DFT results

Crystal  Symmetry  System  Method  Result
MnScGe  I4/mmm  -  optPBE-vdW  electronic DOS in a window of about ±0.2 eV centered on the Fermi energy 0.960 states/eV per atom; spin polarization ratio near the Fermi energy -32.20 %; highest spin moment of any atom 1.956 Bohr magnetons; ΔE relative to P-62m 35.71 meV atom⁻¹
RuO2  P42/mnm  -0.5% biaxial strain in the (110) plane  GFN1-xTB (tight binding)  strain energy 0.562 meV atom⁻¹; mean in-plane stress (negative in compression) -1.725 GPa
Fe14AlPb  Cmmm  -  PBEsol  lowest Γ-point phonon frequency excluding acoustic modes (imaginary reported as negative) 70.58 1/cm
Zr6SiSb2  P-62m  -  PET-OMAD-S (machine-learned potential)  formation energy from the elements -0.80 eV atom⁻¹
TaPt2S6  C2/m  -  rVV10  electronic DOS in a window of about ±0.2 eV centered on the Fermi energy 0.588 states/eV per atom
MgPb3O  Pm-3m  -  r2SCAN  formation energy from the elements -0.29 eV atom⁻¹
Sc2BiLaO6  Pmn21  -  PBEsol  mean atomic volume 13.0 A^3/atom
AgSc2AlO5  P3m1  -  r2SCAN+rVV10  mean atomic volume 11.9 A^3/atom